First-principles data

When an In atom (bonded to 6 O; 2.70 Å from the defect) at interstitial H (charge +1; as a hydroxyl; nearest metals Zn at 2.4 Å, Zn at 2.6 Å, In at 2.7 Å, In at 2.9 Å and Zn at 3.0 Å) in amorphous In-Ga-Zn oxide (In:Ga:Zn = 5:1:6) is calculated with LAK on r2SCAN geometries (remark: such values missed their lab check, which had only other elements; a learned potential made the glass), the ¹¹⁵In C_Q is -222 MHz.
When an In atom (bonded to 5 O and 1 H; to 6 O without the defect; 2.08 Å from the defect) at an O vacancy holding one H (charge +1; as H on metal; the missing O was bonded to 2 In and 1 Ga; nearest metals In at 2.0 Å, In at 2.1 Å, Ga at 3.0 Å, In at 3.3 Å and Zn at 3.3 Å) in amorphous mixed oxide of indium, gallium and zinc in the atomic proportions 1:2:1 is calculated with HSE06 on r2SCAN geometries (remark: such values missed their lab check, which had only other elements; a learned potential made the glass), the ¹¹⁵In C_Q is 111 MHz.
When an In atom (bonded to 5 O and 1 H; to 6 O without the defect; 2.35 Å from the defect) at an O vacancy holding one H (charge -1; as H on metal; the missing O was bonded to 3 In and 1 Ga; nearest metals Ga at 1.5 Å, Zn at 1.9 Å, Ga at 2.2 Å, Zn at 3.2 Å and Ga at 3.3 Å) in a-InGaZnO$_4$ is calculated with DFT (r2SCAN) (remark: such values missed their lab check, which had only other elements; a learned potential made the glass; metals trap two of the electrons, and in HSE06 such forms are almost never as stable as charge +1), the ¹¹⁵In C_Q is -183 MHz and the electric-field-gradient (EFG) asymmetry η is 0.70.
When an In atom (bonded to 5 O; 2.60 Å from the defect) at interstitial H (charge +1; as a hydroxyl; nearest metals Zn at 2.2 Å, Ga at 2.5 Å, In at 2.6 Å, In at 2.9 Å and In at 2.9 Å) in amorphous mixed oxide of indium, gallium and zinc in the atomic proportions 3:1:2 is calculated with LAK on r2SCAN geometries (remark: such values missed their lab check, which had only other elements; a learned potential made the glass; the sign means little, as η is near 1), the ¹¹⁵In C_Q is 168 MHz.
When an In atom (bonded to 6 O; 3.35 Å from the defect) at an O vacancy holding one H (charge -1; as H on metal; the missing O was bonded to 2 In and 1 Zn; nearest metals In at 1.6 Å, In at 1.8 Å, Zn at 2.3 Å, In at 3.2 Å and In at 3.3 Å) in amorphous In-Zn-O with In:Zn = 1:1 is calculated with HSE06 on r2SCAN geometries (remark: such values missed their lab check, which had only other elements; a learned potential made the glass; the structure isn't a minimum in HSE06; it may ionize in a larger cell; metals trap two of the electrons, and in HSE06 such forms are almost never as stable as charge +1), the ¹¹⁵In C_Q is -171 MHz.
When an In atom (bonded to 5 O; 3.41 Å from the defect) at interstitial H (charge -1; as H on metal; nearest metals In at 1.8 Å, Ga at 1.9 Å, Zn at 3.3 Å, In at 3.4 Å and In at 3.4 Å) in amorphous mixed oxide of indium, gallium and zinc in the atomic proportions 2:2:1 is calculated with LAK on r2SCAN geometries (remark: such values missed their lab check, which had only other elements; a learned potential made the glass; usually not the lowest form at this charge; includes a lasting rearrangement of the glass), the ¹¹⁵In C_Q is -225 MHz.
When an In atom (bonded to 6 O; 3.25 Å from the defect) at interstitial H (charge -1; as H on metal; nearest metals In at 1.8 Å, Zn at 2.0 Å, In at 2.8 Å, In at 2.9 Å and Ga at 2.9 Å) in amorphous mixed oxide of indium, gallium and zinc in the atomic proportions 2:1:1 is calculated with LAK on r2SCAN geometries (remark: such values missed their lab check, which had only other elements; a learned potential made the glass; usually not the lowest form at this charge), the ¹¹⁵In C_Q is 107 MHz.
We ran HSE06 on r2SCAN geometries on an In atom (bonded to 5 O at 2.01 to 2.25 Å) in amorphous mixed oxide of indium, gallium and zinc in the atomic proportions 4:1:1 (defect-free, melt-quenched sample 1) (remark: such values missed their lab check, which had only other elements; a learned potential made the glass; the sign means little, as η is near 1) and found that its ¹¹⁵In C_Q is -349 MHz.
We ran DFT (r2SCAN) on an In atom (bonded to 6 O; 2.58 Å from the defect) at interstitial H (charge -1; as a hydroxyl; nearest metals In at 2.4 Å, In at 2.6 Å, In at 2.6 Å, Ga at 2.7 Å and In at 3.0 Å) in amorphous In-Ga-Zn oxide (In:Ga:Zn = 5:1:3) (remark: such values missed their lab check, which had only other elements; a learned potential made the glass; the structure isn't a minimum in HSE06; it may ionize in a larger cell; metals trap two of the electrons, and in HSE06 such forms are almost never as stable as charge +1) and found that its ¹¹⁵In C_Q is -208 MHz and its electric-field-gradient (EFG) asymmetry η is 0.76.
We ran LAK on r2SCAN geometries on an In atom (neighbours O at 2.03, 2.05, 2.15, 2.20 and 2.22 Å; nearest metal In at 3.12 Å; 2.31 Å from the defect) at an O vacancy (charge +2; the missing O was bonded to 4 In; nearest metals In at 1.9 Å, In at 2.3 Å, In at 2.6 Å, In at 2.8 Å and In at 3.0 Å) in a-In$_2$O$_3$ (remark: such values missed their lab check, which had only other elements; a learned potential made the glass) and found that its ¹¹⁵In C_Q is 231 MHz and its electric-field-gradient (EFG) asymmetry η is 0.87.
When an In atom (bonded to 7 O at 2.03 to 2.64 Å) in amorphous In-Ga oxide (In:Ga = 3:1) (defect-free, quenched sample 2) is calculated with HSE06 on r2SCAN geometries (remark: such values missed their lab check, which had only other elements; a learned potential made the glass), the ¹¹⁵In C_Q is -314 MHz.
We ran HSE06 on r2SCAN geometries on an In atom (bonded to 6 O at 2.13 to 2.29 Å) in amorphous mixed oxide of indium, gallium and zinc in the atomic proportions 10:1:1 (defect-free, melt-quenched sample 1) (remark: such values missed their lab check, which had only other elements; a learned potential made the glass) and found that its ¹¹⁵In C_Q is -232 MHz.
When an In atom (bonded to 5 O and 1 H; to 6 O without the defect; 1.97 Å from the defect) at an O vacancy holding one H (charge -1; as H on metal; the missing O was bonded to 2 In and 2 Zn; nearest metals Zn at 1.9 Å, Zn at 2.0 Å, In at 2.2 Å, In at 2.4 Å and Zn at 3.3 Å) in amorphous In-Zn-O with In:Zn = 1:2 is calculated with DFT (r2SCAN) (remark: such values missed their lab check, which had only other elements; a learned potential made the glass; it may ionize in a larger cell; metals trap two of the electrons, and in HSE06 such forms are almost never as stable as charge +1), the ¹¹⁵In C_Q is -40 MHz and the electric-field-gradient (EFG) asymmetry η is 0.69.
When an In atom (bonded to 6 O; 2.85 Å from the defect) at interstitial H (charge -1; as a hydroxyl; nearest metals Zn at 2.6 Å, Zn at 2.6 Å, Ga at 2.6 Å, Ga at 2.6 Å and In at 2.9 Å) in amorphous mixed oxide of indium, gallium and zinc in the atomic proportions 1:1:2 is calculated with DFT (r2SCAN) (remark: such values missed their lab check, which had only other elements; a learned potential made the glass; metals trap two of the electrons, and in HSE06 such forms are almost never as stable as charge +1; includes a lasting rearrangement of the glass; the sign means little, as η is near 1), the ¹¹⁵In C_Q is 161 MHz and the electric-field-gradient (EFG) asymmetry η is 1.
When an In atom (bonded to 6 O; 2.81 Å from the defect) at interstitial H (charge +1; as a hydroxyl; nearest metals Zn at 2.4 Å, Zn at 2.4 Å, In at 2.7 Å, In at 2.8 Å and In at 2.8 Å) in amorphous mixed oxide of indium, gallium and zinc in the atomic proportions 2:1:3 is calculated with LAK on r2SCAN geometries (remark: such values missed their lab check, which had only other elements; a learned potential made the glass), the ¹¹⁵In C_Q is -345 MHz.
When an In atom (bonded to 6 O; 3.96 Å from the defect) at interstitial H (charge -1; as H on metal; nearest metals Zn at 1.7 Å, In at 1.9 Å, Zn at 2.5 Å, Ga at 3.0 Å and In at 3.1 Å) in amorphous mixed oxide of indium, gallium and zinc in the atomic proportions 3:1:1 is calculated with LAK on r2SCAN geometries (remark: such values missed their lab check, which had only other elements; a learned potential made the glass; usually not the lowest form at this charge), the ¹¹⁵In C_Q is -177 MHz.
When an In atom (bonded to 5 O at 2.07 to 2.28 Å) in amorphous In-Ga-Zn oxide (In:Ga:Zn = 4:2:3) (defect-free, quenched sample 2) is calculated with r2SCAN with semicore states (remark: such values missed their lab check, which had only other elements; a learned potential made the glass), the ¹¹⁵In C_Q is -312 MHz.
When an In atom (with a share of the trapped electrons; neighbours O at 2.10, 2.18 and 2.40 Å; H at 2.11 Å; nearest metal In at 2.82 Å; 1.4 Å from the defect) at an O vacancy holding one H (charge -1; as H on metal; the missing O was bonded to 2 In and 1 Ga; nearest metals In at 1.4 Å, In at 1.9 Å, Ga at 2.2 Å, In at 3.4 Å and In at 3.4 Å) in amorphous In-Ga oxide (In:Ga = 2:1) is calculated with DFT (r2SCAN) (remark: such values missed their lab check, which had only other elements; a learned potential made the glass; metals trap two of the electrons, and in HSE06 such forms are almost never as stable as charge +1), the ¹¹⁵In C_Q is -349 MHz and the electric-field-gradient (EFG) asymmetry η is 0.53.
When an In atom (bonded to 4 O; to 5 O without the defect; 3.36 Å from the defect) at an O vacancy (charge +2; the missing O was bonded to 1 In, 1 Ga and 1 Zn; nearest metals In at 2.4 Å, Zn at 2.4 Å, Ga at 3.2 Å, Ga at 3.3 Å and In at 3.4 Å) in amorphous mixed oxide of indium, gallium and zinc in the atomic proportions 1:3:2 is calculated with DFT (r2SCAN) (remark: such values missed their lab check, which had only other elements; a learned potential made the glass; includes a lasting rearrangement of the glass), the ¹¹⁵In C_Q is -264 MHz and the electric-field-gradient (EFG) asymmetry η is 0.75.
We ran DFT (r2SCAN) on an In atom (bonded to 5 O and 1 H; to 6 O without the defect; 1.87 Å from the defect) at an O vacancy holding one H (charge +1; as H on metal; the missing O was bonded to 3 In and 1 Zn; nearest metals Zn at 2.0 Å, In at 2.1 Å, In at 2.2 Å, In at 2.7 Å and Zn at 2.8 Å) in amorphous In-Zn-O with In:Zn = 1:3 (remark: such values missed their lab check, which had only other elements; a learned potential made the glass) and found that its ¹¹⁵In C_Q is -216 MHz and its electric-field-gradient (EFG) asymmetry η is 0.57.
We ran HSE06 on r2SCAN geometries on an In atom (bonded to 5 O; to 6 O without the defect; 2.44 Å from the defect) at an O vacancy (charge 0; the missing O was bonded to 3 In and 1 Ga; nearest metals Ga at 1.6 Å, In at 1.9 Å, In at 2.4 Å, In at 2.4 Å and Ga at 3.5 Å) in amorphous mixed oxide of indium, gallium and zinc in the atomic proportions 2:1:2 (remark: such values missed their lab check, which had only other elements; a learned potential made the glass) and found that its ¹¹⁵In C_Q is 120 MHz.